Task: estimate the r2SCAN+rVV10 result for orthorhombic La2SnS5 (lanthanum tin sulfide) (Pbam, no. 55).
Answer: volume 22.5 Å³ per atom

Q: What does DFT-r2SCAN give for tetragonal La3Po4 (I41/amd, no. 141)?
A: The computed band gap is 0.00 eV.

Q: What does r2SCAN+rVV10 give for rhombohedral CsPt2Se3 (cesium platinum selenide) (R-3m, no. 166)?
A: The volume is 27.9 Å³ per atom.

Task: estimate the r2SCAN, averaged at 300 K result for orthorhombic Li3MnCuAs2 (lithium manganese copper arsenide) (Pnma, no. 62).
Answer: mean hole mass 0.29 mₑ

Task: estimate the r2SCAN+rVV10 result for trigonal CsGeIBr2 (P31, no. 144).
Answer: density 4.35 g/cm³, energy above competing phases 5 meV/atom and cohesive energy 2.98 eV/atom

Q: What does r2SCAN+rVV10 give for hexagonal AcI (actinium iodide) (P63/mmc, no. 194)?
A: The energy of formation is -1.24 eV per atom.

Task: estimate the r2SCAN+rVV10 result for TlPbTeBr (Cmcm).
Answer: volume 33.5 Å³ per atom

Q: What does DFT-r2SCAN give for tetragonal CaPtN (calcium platinum nitride) (P42/mmc, no. 131)?
A: The computed band gap is 0.00 eV.

Q: What does a constant relaxation time in r2SCAN with spin-orbit coupling give for rhombohedral AlGeTe3 (R-3, no. 148) (temperature: 300, doping: 19)?
A: The Seebeck coefficient with 10¹⁹ electrons per cm³ at 300 K from the bands alone is -330 μV/K and the Seebeck coefficient with 10¹⁹ holes per cm³ at 300 K from the bands alone is 272 μV/K.

Q: What does DFT-r2SCAN give for tetragonal intermetallic Mg3NiPt2Sn3 (I-4m2, no. 119)?
A: The mean absorption of a small sphere in water from 700 to 1350 nm is 3.0 μm² per μm³ and the mean absorption of a small sphere in water from 400 to 700 nm is 36.1 μm² per μm³.

Q: What does DFT-r2SCAN give for UV2O8 (Pmmn)?
A: The net moment is 0.00 μB per atom.

Task: estimate the the Bethe-Salpeter equation (on r2SCAN's bands) result for orthorhombic GaAsH2Cl2 (Imm2, no. 44).
Answer: binding energy of the lowest singlet exciton by the Bethe-Salpeter equation 0.888 eV, height of the first bright exciton above the lowest singlet 0.000 meV, total oscillator strength of the first bright exciton 5.43 per nm³, best-polarised oscillator strength of the first bright exciton 16.3 per nm³ and height of the lowest singlet exciton above the lowest triplet 204.2 meV

Task: estimate the r2SCAN+rVV10 result for Li2FeGaTe4 (P-4m2).
Answer: largest atomic moment 3.45 μB, magnetisation 0.00 T and lead of parallel spins over the best other order -385 meV per magnetic atom

Q: What does DFT-r2SCAN give for orthorhombic ScIrH (scandium iridium hydride) (Pmma, no. 51)?
A: The net moment is 0.00 μB per atom.

Task: estimate the DFT-r2SCAN result for trigonal PbTaSbO6 (P312, no. 149).
Answer: volume 14.7 Å³ per atom

Q: What does r2SCAN, of the electrons alone, at long wavelengths give for monoclinic Cd2Ti3O8 (cadmium titanium oxide) (C2/m, no. 12)?
A: The refractive index is 2.250 and the birefringence is 0.246.

Task: estimate the DFT-r2SCAN result for trigonal Li5Cu2Ge2 (lithium copper germanide) (P-3m1, no. 164).
Answer: highest vibration at Γ, without the longitudinal shift 429 cm⁻¹, lowest optical vibration 72 cm⁻¹ and root-mean-square frequency of the vibrations 275 cm⁻¹

Task: estimate the DFT-HSE06 result for tetragonal BaNH (I4mm, no. 107).
Answer: computed least direct gap 2.69 eV

Q: What does DFT-r2SCAN give for Pd6AlSe2 (I4mm)?
A: The width of the hyperbolic range of photon energy is 0.00 eV, the chroma C* is 4, the lightness L* is 84, the redness a* is 0.00, the yellowness b* is 4 and the least plasma energy over polarisations is 2.07 eV.

Q: What does vdW-DF3-opt2 give for monoclinic TlIr2O4 (thallium iridium oxide) (P2/m, no. 10)?
A: The volume is 15.5 Å³ per atom.

Q: What does anisotropic Eliashberg theory in r2SCAN give for tetragonal intermetallic PtCuBe2 (I4/mmm, no. 139)?
A: The superconducting temperature by anisotropic Eliashberg theory in r2SCAN is 1.8 K.

Task: estimate the r2SCAN+rVV10 result for tetragonal Ba2ZnF6 (barium zinc fluoride) (I4/mmm, no. 139).
Answer: net moment 0.00 μB per atom

Task: estimate the DFT-r2SCAN result for orthorhombic intermetallic TiPd5 (Cmmm, no. 65).
Answer: share of sunlight that a flat surface absorbs 35 %, plasmonic quality −ε1/ε2 at 633 nm 0.12, reflectance at 633 nm 67 %, transmittance of daylight through a film 10 nm thick 11 %, contrast of the reflectance between polarisations at 633 nm 2 points and ratio of the second-greatest to the greatest of the three principal plasma energies 0.96

Task: estimate the DFT-r2SCAN result for cubic CsTaO3 (cesium tantalum oxide) (Pm-3m, no. 221).
Answer: energy of formation -2.62 eV per atom

Q: What does r2SCAN+rVV10 give for tetragonal ordered Cd0.5Zn0.5SiAs2 (I-4, no. 82)?
A: The lowest optical vibration at Γ is 61 cm⁻¹ and the highest vibration at Γ, with the longitudinal shift is 406 cm⁻¹.

Q: What does DFT-r2SCAN give for cubic Ba2AlTaO6 (barium aluminum tantalum oxide) (Fm-3m, no. 225)?
A: The density is 7.58 g/cm³, the energy above competing phases is 0 meV/atom and the cohesive energy is 6.57 eV/atom.

Q: What does r2SCAN+rVV10 give for beta-TeI (C2/m, no. 12)?
A: The density-of-states mass of the electrons is 0.92 mₑ, the electron mass in the lightest direction is 0.22 mₑ, the electron mass in the heaviest direction is 0.57 mₑ, the electrons' distance to the next band at their edge is 0.24 eV, the density-of-states mass of the holes is 2.04 mₑ and the hole mass in the lightest direction is 0.29 mₑ.

Q: What does DFT-r2SCAN give for hexagonal SrPd9SbP4 (P63mc, no. 186)?
A: The density is 8.05 g/cm³, the cohesive energy is 4.25 eV/atom and the states at Fermi level is 0.511 per eV per atom.

Task: estimate the DFT-HSE06 result for monoclinic YOBr3 (P21, no. 4).
Answer: computed band gap 2.87 eV

Q: What does r2SCAN+rVV10 give for rhombohedral LaHCl (R-3m, no. 166)?
A: The density is 4.36 g/cm³, the energy above competing phases is -29 meV/atom and the states at Fermi level is 0.15 per eV per atom.

Task: estimate the DFT-PBEsol result for monoclinic Cs6CdC48 (cesium cadmium carbide) (P2/m, no. 10).
Answer: density 3.20 g/cm³ and states at Fermi level 0.27 per eV per atom

Q: What does DFT-HSE06 give for trigonal CuGeI2 (P-3m1, no. 164)?
A: The computed band gap is 0.17 eV.